DFT results

(101) MgSc₅Ir₄ surface (#123), slab thickness = 12.3 Å
functional: r2SCAN-L
WF: 3.70 eV

(100) WRuO₄ surface (#65), slab thickness = 13.5 Å
functional: r2SCAN
WF: 5.85 eV